DFT results

* MgPb4S2Se3 [R3m, no. 160]: PET-OMat-S (machine-learned potential) E_f -0.7 eV/atom
* La3Co2Ge4 [C2/m]: DFT (r2SCAN) (remark: doubtful: it includes the strain energy of another functional's geometry) E_f -0.7 eV/atom
* BaCuAsS4 [I-4, no. 82]: DFT (PBEsol) E_f -0.7 eV/atom
* Ba2Sr3Pd [Immm, no. 71]: hybrid DFT (HSE06) (remark: doubtful: it includes the strain energy of another functional's geometry) E_f -0.3 eV/atom
* Ce6CoSn2 [P-62m, no. 189]: mBEEF (remark: doubtful: it includes the strain energy of another functional's geometry) E_f -0.4 eV/atom
* Pd6CuAs [I4/mmm]: PET-MAD-S 1.6 (machine-learned potential) E_f -0.2 eV/atom
* Si2GeC2 [Cm, no. 8]: AM05 (remark: doubtful: it includes the strain energy of another functional's geometry) E_f 0.1 eV/atom
* Ba2SnTe3 [C2/c, no. 15]: PET-OMAD-S (machine-learned potential) E_f -1.2 eV/atom
* SrScAgSeTe2 [Cmcm, no. 63]: DFT (r2SCAN) E_f -1.4 eV/atom
* Mo3Re2S10 [Cm, no. 8]: BEEF-vdW (remark: doubtful: it includes the strain energy of another functional's geometry) E_f -0.7 eV/atom
* Ca4Pd2Au [R-3m, no. 166]: vdW-DF3-opt1 (remark: doubtful: it includes the strain energy of another functional's geometry) E_f -0.7 eV/atom
* Ir2ZnAl [Fm-3m, no. 225]: DFT-LDA (remark: doubtful: it includes the strain energy of another functional's geometry) E_f -0.6 eV/atom
* Mo2Co3RhCu2 [C222, no. 21]: SevenNet-l3i5 (machine-learned potential) E_f 0.0 eV/atom
* Nb6CoRh [Pm-3, no. 200]: DFT-LDA (remark: doubtful: it includes the strain energy of another functional's geometry) E_f -0.2 eV/atom
* InGaAl2B2Sb6 [C2]: DFT (r2SCAN) E_f 0.1 eV/atom
* TiNi2Si3 [I4/mmm, no. 139]: r2SCAN+rVV10 (remark: doubtful: it includes the strain energy of another functional's geometry) E_f -0.5 eV/atom
* ordered InSn0.5Ge0.5Te2 [P2/m, no. 10]: rev-vdW-DF2 E_f -0.2 eV/atom
* Na2AgCl3 [Immm, no. 71]: DFT (r2SCAN) E_f -1.6 eV/atom
* gallium monophosphide [P4_2/mnm, no. 136]: DFT (r2SCAN) E_f -0.4 eV/atom; vs experiment: GaP (sphalerite, F-43m): formation enthalpy = -24.4 kcal/mol (298 K, dissociation pressure)
* Li2MgNi3H9 [P-3m1, no. 164]: RPA@r2SCAN E_f -0.2 eV/atom
* Cd4Hg3S6Se [Cm, no. 8]: DFT-LDA E_f -0.5 eV/atom
* BaMg2AuAg [I4mm]: PET-OMAD-S (machine-learned potential) E_f -0.4 eV/atom
* KLi2F3 [I4/mmm]: DFT-LDA (remark: doubtful: it includes the strain energy of another functional's geometry) E_f -3.0 eV/atom
* Hg4ZnSe2Te3 [Imm2]: DFT (PBEsol) E_f -0.2 eV/atom